Computed values

1. BiTeI (space group P3m1): r2SCAN+rVV10 effective mass of conduction electrons within the a–b plane 0.29 mₑ, electron effective mass along [001] 0.96 mₑ
2. Ba<sub>2</sub>GaSi (space group Amm2): r2SCAN net magnetization 0.15 μB per atom
3. Cs<sub>2</sub>NbOF<sub>5</sub> (space group I4mm): r2SCAN m<sub>h</sub> (∥ ab) 43 mₑ
4. Cs<sub>2</sub>NaRh<sub>3</sub>F<sub>12</sub> (space group R-3m): r2SCAN distance to the convex hull 8 meV atom⁻¹, cohesive energy per atom 3.91 eV/atom, density 4.63 g/cc